First-principles data

compound, space group, system, method, result, measured
Be2Sn2PAs3, "C2, #5", -, HSE06, lattice constant a 12.44 angstrom; b lattice parameter 5.545 angstrom; unit-cell parameter c 5.543 angstrom; density 4.954 g/cm³; nearest-neighbor distance averaged over all atoms 2.305 angstrom; angle β between the conventional lattice vectors a and c 116.3 deg, -
Zr3C2, "R-3m, #166", "(11-20) face, slab thickness = 9.9 Å", HSE06, "near-Fermi-level density of states (DOS, window half-width ≈ 0.2 eV) 0.500 states/eV per atom", -
Sr5O4, "I4/m, #87", "(001) face, slab thickness = 10.4 Å", HSE06, calculated direct band gap 0.802 eV, -
PdNi4, "I4/mmm, #139", -, r2SCAN, net spin moment 0.67 Bohr magnetons per atom, -
anatase-type ZrO2, -, "(110) face, slab thickness = 4.2 Å", PBEsol, surface energy γ 1.80 J m⁻², ZrO2 (phase not stated): mean surface energy = 0.6 J/m²
Cr2C, "I4/mcm, #140", -, PBEsol, "near-Fermi-level density of states (DOS, window half-width ≈ 0.4 eV) 0.872 states/eV per atom", -
NiSe, P42/mnm, "(101) surface, 9.3 Å film", MS0, "near-Fermi-level density of states (DOS, window half-width ≈ 0.2 eV) 0.742 states/eV per atom", -
BaSr3Bi2S, "I4mm, #107", -, SOGGA, m_e* 0.07 m_0, -